PdNb2S3Se3 [Cm] by vdW-DF2 -> density of states within about 0.2 eV of the Fermi level 0.162 states/eV per atom
alpha-Si3N4 [P31c], -1.5% biaxial strain in the (10-10) plane by SevenNet-0 (machine-learned potential) -> energy relative to the unstrained cell 6.847 meV/atom, mean in-plane stress, positive in tension -6.976 GPa
rhombohedral PbZnS2 [R-3m, rhombohedral] by DFT-LDA -> formation energy -0.60 eV per atom
tetragonal Nb3WCo12 [P4/mmm, tetragonal] by PET-OMat-S (machine-learned potential) -> formation energy -0.13 eV per atom
tetragonal CdHgTe2 [P-4m2, tetragonal] by DFT (PBEsol) -> density 6.853 g/cm³, mean distance to the nearest neighbour 2.815 Å, lattice constant a 4.604 Å, lattice constant c 6.495 Å, mean distance from the Te site to its 4 nearest neighbours 2.817 Å
orthorhombic Pb2HfTiO6 [Pmm2, orthorhombic], -1.6% biaxial strain in the (001) plane by DFT (PBE) (remark: doubtful) -> mean electron effective mass 1.24 electron masses
monoclinic SbGaPAs [Pm, monoclinic] by PET-MAD-S 1.6 (machine-learned potential) -> volume 25.0 Å³ per atom
ZrPbSi2O8 [Pmmm], at 5 GPa by DFT (PBE) -> volume 10.8 Å³ per atom
Al4As3Sb [Pmm2], -0.8% biaxial strain in the (100) plane by DFT (PBE) (remark: doubtful) -> mean electronic relative permittivity 10.39
Hf2Zr2N3 [R3m] by DFT (PBE) -> formation energy -1.51 eV per atom
orthorhombic VTaO4 [Cmmm, orthorhombic], at 15 GPa by PW91 -> volume 10.6 Å³ per atom
orthorhombic In4GaP5 [Imm2, orthorhombic], -1.5% uniaxial strain along [001] by PBE+D3(BJ) -> theoretical smallest direct gap 0.806 eV [experimental value: unstrained Ga0.2In0.8P (alloy, F-43m): band gap = 1.54 eV (single crystal, 300 K, direct, absorption)]
cubic LaVO3 (lanthanum vanadium trioxide) [Pm-3m, cubic] by DFT (PBEsol) (remark: doubtful) -> net magnetic moment 0.12 μB per atom
cubic CaTiO3 [Pm-3m] by GW (G0W0 from PBE) -> theoretical band gap 3.37 eV [experimental value: CaTiO3 (perovskite): band gap = 3.5 eV (approximate value)]
orthorhombic Si2N2O (disilicon dinitride oxide) [Cmc21, orthorhombic], -2.4% biaxial strain in the (010) plane by DFT (PBEsol) -> energy relative to the unstrained cell 14.11 meV/atom, mean in-plane stress, positive in tension -7.591 GPa
monoclinic Na2CoGaO4 [C2/m, monoclinic], +1.6% uniaxial strain along [010] by DFT (PBEsol) -> longest distance from Ga to its first shell of neighbours 2.019 Å, mean transverse strain -0.356 %